Calculations on Be2PbGeAs4 in I-4 with DFT-r2SCAN yield a formation enthalpy of -0.16 eV atom⁻¹.
With DFT-r2SCAN, we obtain for Li2Ga2GeS6 in Fdd2 a r2SCAN electronic dielectric constant of 4.73.
Calculations on MgZn4Te5 in I-4 (temperature: 300) with DFT-HSE06 yield a c-axis lattice thermal conductivity at 300 K from the Boltzmann transport equation with HSE06 of 14.28 W/mK.
Calculations on a MnIr2(001) slab in I4/mmm with r2SCAN+rVV10 yield a WF of 5.38 eV.
Calculations on W2AlSi3 in C2 with DFT-r2SCAN yield a formation enthalpy of -0.27 eV atom⁻¹.
With DFT-r2SCAN, we obtain for LaTaO4 in Cmc21 a D_calc of 7.76 g/cm3, a formation energy with respect to competing phases of 6 meV per atom and a cohesive energy (E_coh) of 7.37 eV atom⁻¹.
Calculations on a Pd3Te8(10-10) slab in R-3 with DFT-r2SCAN yield an E_surf of 0.28 J/m2.
Calculations on a rock-salt vanadium monocarbide(100) slab in Fm-3m with DFT-r2SCAN yield an E_surf of 1.34 J/m2. Experimentally, VC (Fm-3m) has a mean surface energy of 1.35 J/m².